Ir$_3$Si in I4/mcm | DFT (r2SCAN) | mass density: 18.26 g/cc | energy above the lowest-energy combination of other phases: 29 meV/atom | electronic DOS g(E$_F$): 0.60 per eV per atom; vs lab value: density 18.511 g/cm³ (X-ray)
KCu$_2$S$_2$ in C2/m | DFT (PBE) | mass density: 3.82 g/cc | energy above the lowest-energy combination of other phases: 20 meV/atom | atomisation energy per atom: 3.36 eV/atom | electronic DOS g(E$_F$): 0.70 per eV per atom
Cs$_2$PoI$_6$ in Fm$\bar{3}$m | r2SCAN+rVV10 | mass density: 5.01 g/cc | energy above the lowest-energy combination of other phases: -84 meV/atom | atomisation energy per atom: 2.43 eV/atom
NiScO$_3$ in R3 | r2SCAN+U | mass density: 4.92 g/cc | energy above the lowest-energy combination of other phases: 75 meV/atom
Li$_4$Ge$_2$I$_7$Br in Pm, spin-unpolarized | DFT (r2SCAN) | mass density: 4.32 g/cc | atomisation energy per atom: 2.66 eV/atom
marcasite-type RuAs$_2$ | DFT (r2SCAN) | mass density: 8.24 g/cc | energy above the lowest-energy combination of other phases: -139 meV/atom | atomisation energy per atom: 4.46 eV/atom; vs lab value: density 8.25 g/cm³ (anduoite (marcasite type))
Ni3InAs in P-6m2 | DFT (r2SCAN) | mass density: 8.64 g/cc | electronic DOS g(E$_F$): 0.59 per eV per atom
NaBaHg$_2$F$_5$ in I4/mcm | r2SCAN+rVV10 | mass density: 7.78 g/cc | energy above the lowest-energy combination of other phases: 135 meV/atom | atomisation energy per atom: 3.58 eV/atom
Li$_4$ScTeBr$_5$ in C2/m | DFT (r2SCAN) | mass density: 3.67 g/cc | energy above the lowest-energy combination of other phases: 69 meV/atom | atomisation energy per atom: 3.41 eV/atom
SnMoO$_4$ in I4$_1$/a | DFT (r2SCAN) | mass density: 5.43 g/cc | energy above the lowest-energy combination of other phases: 148 meV/atom | atomisation energy per atom: 5.22 eV/atom
PdPt$_3$ in Pm$\bar{3}$n | DFT (PBE) | mass density: 17.82 g/cc | energy above the lowest-energy combination of other phases: 259 meV/atom | atomisation energy per atom: 4.85 eV/atom | electronic DOS g(E$_F$): 1.81 per eV per atom
rock-salt CsF in Fm$\bar{3}$m | DFT (r2SCAN) | mass density: 4.64 g/cc | energy above the lowest-energy combination of other phases: -352 meV/atom | atomisation energy per atom: 3.64 eV/atom; vs lab value: density 4.64 g/cm³ (single crystal), cohesive energy 171.5 kcal/mol
ZrOS in P213 | r2SCAN+rVV10 | mass density: 4.98 g/cc | energy above the lowest-energy combination of other phases: -46 meV/atom | atomisation energy per atom: 6.81 eV/atom; vs lab value: density 4.87 g/cm³ (cubic)
LiPtBi in F-43m | DFT (PBEsol) | mass density: 10.90 g/cc | electronic DOS g(E$_F$): 0.48 per eV per atom
CsAs in P$\bar{6}$2m | r2SCAN+rVV10 | mass density: 4.01 g/cc | energy above the lowest-energy combination of other phases: 151 meV/atom | atomisation energy per atom: 2.39 eV/atom
Al2Se3 in Cc | r2SCAN+rVV10 | mass density: 3.89 g/cc | energy above the lowest-energy combination of other phases: 5 meV/atom | atomisation energy per atom: 4.11 eV/atom; vs lab value: density 3.91 g/cm³ (monoclinic); Al2Se3 (phase not stated): cohesive energy 3.93 eV per atom (heats of formation)